According to HSE06, Ru5CoAl6 (Cmmm) has a density of states within about 0.4 eV of the Fermi energy of 0.514 states/eV per atom. According to HSE12, SrMgAu5 (I-4m2) has a computed band gap of 0.00 eV. According to HSE06, Mg substituting for In in InAl3PAs3 (Pmm2) (1 in 4) (remark: doubtful: the moment doesn't fit the electron count, so bands are partly filled on this k-mesh) has a computed max. energy gap near EF of 1.520 eV, a computed energy gap between occupied and unoccupied states of 0.000 eV, a net magnetic moment of the simulation cell (spin only) of 0.750 Bohr magnetons and a largest single-site spin moment (m_max) of 0.133 Bohr magnetons. According to HSE06, a slab cut parallel to the (010) plane of Bi2InSbTe6 (about 10 Å thick, orientation given in the ordered crystal's axes, with vanadium in place of the outermost antimony) has a total magnetic moment per atom of 0.20 μ_B/atom. At the HSE06+D3(BJ) level, a neutral Ti vacancy in Zr2TiS6 (P-3m1) (36-atom cell) (remark: doubtful) shows a net magnetic moment of the simulation cell (spin only) of 0.500 Bohr magnetons and a largest single-site spin moment (m_max) of 0.080 Bohr magnetons. At the HSE06 level, TiCuAl2 (R-3m) shows a density of states within about 0.2 eV of the Fermi energy of 0.580 states/eV per atom. At the HSE06 level, Nb11W (Immm) shows a density of states within about 0.4 eV of the Fermi energy of 1.102 states/eV per atom. According to PET-OMat-S (machine-learned potential), Au8In2SnPbSb4 (Cmmm) has a formation energy of -0.09 eV atom⁻¹. According to MACE-MPA-0 (machine-learned potential), Fe3Ni3Pt8In2 (Fmm2) has a formation energy of -0.25 eV atom⁻¹. According to r²SCAN, the (100) surface of MgY2Cu2 (P4/mbm) (d_slab = 3.8 Å) has a WF of 3.03 eV. At the r²SCAN level, the (10-10) surface of Ca3Ag3AsSb2 (P-62m) (d_slab = 12.7 Å) shows a mean nearest-neighbour distance of 2.875 angstrom, a height difference between the highest and lowest nuclei in the film of 11.39 angstrom and a min. internuclear distance of 2.772 angstrom. At the GGA-PBEsol level, a neutral missing Si atom (8-fold site) in Hf5Si4 (P-31m) (54-atom supercell) shows a density of states within about 0.4 eV of the Fermi energy of 0.467 states/eV per atom.